Calculations on Zr4CN [Cmmm] (+1% biaxial strain in the (010) plane) with PET-OMAD-S (machine-learned potential) yield a lowest optical phonon at the zone centre (negative if imaginary) of 47.59 cm⁻¹. With HSE06, we obtain for WAs₂ (tungsten diarsenide) [P6₃/mmc, hexagonal] an energy of formation of -0.02 eV/atom.